Calculations on a Zn atom (bonded to 4 O; 2.96 Å from the defect) at an O vacancy holding one H (charge -1; as H on metal; the missing O was bonded to 1 Ga and 2 Zn; nearest metals Ga at 1.8 Å, Zn at 2.1 Å, In at 2.5 Å, Zn at 3.0 Å and Zn at 3.4 Å) in amorphous InGaZnO4 with r²SCAN (remark: such values missed their lab check; a learned potential made the glass; metals trap two of the electrons, and in HSE06 such forms are almost never as stable as charge +1; includes a lasting rearrangement of the glass) yield a ⁶⁷Zn quadrupole coupling constant (C_Q) of 31.7 MHz and an asymmetry parameter η of the electric field gradient tensor of 0.76.